DFT results

C12H21NO4 [P1] | r2SCAN+rVV10 | me*: 43.00 m_0